{"formula": "NbMoN2(11-20)", "sg": "No. 187", "case": "8.7 Å thick layer", "xc": "DFT (r2SCAN)", "surface energy γ [J/m2]": 2.31}
{"formula": "Ta4Zn5", "sg": "No. 139", "xc": "vdW-DF-cx", "D(E) averaged from about 0.4 eV below to about 0.4 eV above EF [states/eV per atom]": 0.497}
{"formula": "MgZn2O3", "sg": "No. 156", "case": "H-for-O substitution (H_O) (next to 3 Mg and 1 Zn), 1 of 12 replaced", "xc": "DFT-PBEsol", "ΔE_sub [eV]": 5.38}
{"formula": "Pd3IrPt2Ge3", "sg": "No. 6", "xc": "PET-OMat-S (machine-learned potential)", "bulk modulus B [GPa]": 170}